DFT results

Q: What does DFT (LDA) give for a parallel bilayer of BN midway between Ab Bc and Ab Ca stacking (under a normal load of 1 GPa, stacking sequence read from the bottom, uppercase = anion) (remark: not checked against measurements)?
A: The energy (enthalpy) relative to Ab Bc stacking is 6.18 meV per unit cell and the interlayer distance between facing atomic planes is 3.176 Å.